Crystal & System & Method & Remark & Log10 of the uptake rate on W(110) over that on Si3N4 (150 °C) & Log10 of the uptake rate on W(110) over that on Si3N4 (250 °C) & Log10 of the uptake rate on W(110) over that on Si3N4 (350 °C) \\
\hline
bare W(110) versus amorphous Si3N4 with 4.3 NH2 and 4.3 NH per nm² & initial uptake of SiH3(NSi2H6) after the inhibitor aniline (100 Pa; a layer with a one-molecule gap in each cell wherever it stays), precursor at 10 Pa & transition-state theory on optB88-vdW//r2SCAN+rVV10 (no better than guessing on published processes) & r2SCAN+rVV10 missed its lab check on sticking probabilities; first steps on ideal surfaces, not a film's selectivity; one patch of a glass that a learned potential made; the slab has a lower form; this approach missed its lab check on selectivity; uptake on Si3N4 may be too low; uptake on W(110) may be too high & 8.4 & 7.8 & 7.4 \\